Simulation summary

- Co8Mn7CrS16 in P2: r2SCAN meta-GGA calculated E_gap 0.00 eV